Computed values

Within DFT-PBEsol, monoclinic Sm2NiZnO6 (space group #12) is found to have an average nearest-neighbor distance at the 5-coordinate Sm site of 2.370 Å.